First-principles data

A (10$\bar{1}$0)-oriented surface of trigonal Pd$_{7}$Cu$_{4}$Ga intermetallic (P$\bar{3}$m1) (7.3 Å thick film) was studied in GAM (remark: doubtful), where its D(E) averaged from about 0.2 eV below to about 0.2 eV above E$_{F}$ equals 0.427 states/eV per atom. A (110)-oriented surface of tetragonal Rh$_{5}$Ni intermetallic (P4/mmm) (7.5 Å thick film) was studied in BEEF-vdW, where its D(E) averaged from about 0.2 eV below to about 0.2 eV above E$_{F}$ equals 2.126 states/eV per atom. the (11$\bar{2}$0) trigonal TaMoSi$_{2}$C$_{4}$ surface (P3m1) (6.3 Å thick film) was studied in r²SCAN, where its D(E) averaged from about 0.2 eV below to about 0.2 eV above E$_{F}$ equals 0.233 states/eV per atom. Within LDA (VWN), a (0001) film of Pt$_{2}$Cu intermetallic (thickness t ≈ 13 Å) (remark: doubtful) is found to have a D(E) averaged from about 0.2 eV below to about 0.2 eV above E$_{F}$ of 1.093 states/eV per atom. Within HSE06, tetragonal scandium nickel aluminum silicide (Sc$_{2}$NiAl$_{4}$Si$_{2}$) (I4/mmm) is found to have a D(E) averaged from about 0.2 eV below to about 0.2 eV above E$_{F}$ of 0.292 states/eV per atom. A (110)-oriented surface of monoclinic titanium telluride (Ti$_{3}$Te$_{4}$) (C2/m) (3.6 Å thick film) was studied in MVS, where its D(E) averaged from about 0.2 eV below to about 0.2 eV above E$_{F}$ equals 1.874 states/eV per atom. Within HSE06, the (10-10) surface of Ni2CuIn2 (P-3m1) (10.7 Å film) is found to have a D(E) averaged from about 0.2 eV below to about 0.2 eV above E$_{F}$ of 0.344 states/eV per atom. Within r2SCAN+SOC, a (001)-oriented surface of orthorhombic MoRh$_{2}$ intermetallic (Pnma) (16.4 Å thick film) is found to have a D(E) averaged from about 0.2 eV below to about 0.2 eV above E$_{F}$ of 0.673 states/eV per atom. The (100) surface of Sr3Al2SnGe (Imm2) (4.3 Å film) was studied in v2-sregTM, where its D(E) averaged from about 0.2 eV below to about 0.2 eV above E$_{F}$ equals 0.893 states/eV per atom. A (10$\bar{1}$0)-oriented surface of trigonal gadolinium lanthanum oxide (GdLa$_{2}$O$_{3}$) (P$\bar{3}$m1) (6.1 Å thick film) was studied in HSE06, where its D(E) averaged from about 0.2 eV below to about 0.2 eV above E$_{F}$ equals 0.286 states/eV per atom and its near-E$_{F}$ spin polarization equals -22.04 %. trigonal RuIrPd intermetallic (P3m1) was studied in HSE06, where its D(E) averaged from about 0.2 eV below to about 0.2 eV above E$_{F}$ equals 0.798 states/eV per atom. A (10-10) film of tungsten titanium oxide (WTi$_{2}$O$_{6}$) (≈13-Å-thick layer with the outermost Ti substituted by Mo, indices in the ordered crystal's lattice basis) was studied in HSE06, where its D(E) averaged from about 0.2 eV below to about 0.2 eV above E$_{F}$ equals 0.115 states/eV per atom, its near-E$_{F}$ spin polarization equals 80.36 % and its highest spin moment of any atom equals 0.968 μB. the (11$\bar{2}$0) rhombohedral GeSi$_{3}$C surface (R$\bar{3}$m) (7.2 Å thick film) was studied in HSE06, where its D(E) averaged from about 0.2 eV below to about 0.2 eV above E$_{F}$ equals 0.158 states/eV per atom. The (11-20) surface of Hf3ZrBi2P2 (P3m1) (5.7 Å film) was studied in PBEsol, where its D(E) averaged from about 0.2 eV below to about 0.2 eV above E$_{F}$ equals 0.325 states/eV per atom. Within r²SCAN, a (10$\bar{1}$0)-oriented surface of trigonal Sr$_{2}$PtIn$_{6}$ intermetallic (P$\bar{3}$m1) (11.2 Å thick film) (remark: doubtful) is found to have a D(E) averaged from about 0.2 eV below to about 0.2 eV above E$_{F}$ of 0.411 states/eV per atom. Within LDA, tetragonal Zr$_{2}$Co$_{2}$Au intermetallic (P4/mbm) is found to have a D(E) averaged from about 0.2 eV below to about 0.2 eV above E$_{F}$ of 0.949 states/eV per atom. A (10$\bar{1}$0)-oriented surface of hexagonal yttrium copper aluminum silicide (Y$_{3}$CuAl$_{3}$Si$_{2}$) (P$\bar{6}$2m) (5.9 Å thick film) was studied in HSE06, where its D(E) averaged from about 0.2 eV below to about 0.2 eV above E$_{F}$ equals 0.193 states/eV per atom. The (110) surface of Zr3Ag5 (P4/mmm) (4.7 Å film) was studied in r²SCAN, where its D(E) averaged from about 0.2 eV below to about 0.2 eV above E$_{F}$ equals 0.701 states/eV per atom. monoclinic yttrium iron carbide (Y$_{2}$FeC$_{2}$) (C2/m) was studied in r2SCAN+rVV10, where its D(E) averaged from about 0.2 eV below to about 0.2 eV above E$_{F}$ equals 0.452 states/eV per atom, its near-E$_{F}$ spin polarization equals -34.65 % and its highest spin moment of any atom equals 1.869 μB. Within r²SCAN, the (110) surface of TiRhCoZn (F-43m) (4.2 Å film) is found to have a D(E) averaged from about 0.2 eV below to about 0.2 eV above E$_{F}$ of 0.672 states/eV per atom. Within rev-vdW-DF2, trigonal SnGeSe$_{3}$ (P$\bar{3}$1m) is found to have a D(E) averaged from about 0.2 eV below to about 0.2 eV above E$_{F}$ of 0.445 states/eV per atom. Within TASK, tetragonal NbSiSb (P4/nmm) is found to have a D(E) averaged from about 0.2 eV below to about 0.2 eV above E$_{F}$ of 0.137 states/eV per atom. A (110)-oriented surface of tetragonal Fe$_{4}$GaAl$_{5}$ intermetallic (P4/mmm) (6.2 Å thick film) was studied in HSE12, where its D(E) averaged from about 0.2 eV below to about 0.2 eV above E$_{F}$ equals 0.169 states/eV per atom, its near-E$_{F}$ spin polarization equals -19.71 % and its highest spin moment of any atom equals 2.929 μB. The (111) surface of Sc2Ir6B (Fm-3m) (18.4 Å film) was studied in HSE12s, where its D(E) averaged from about 0.2 eV below to about 0.2 eV above E$_{F}$ equals 0.516 states/eV per atom.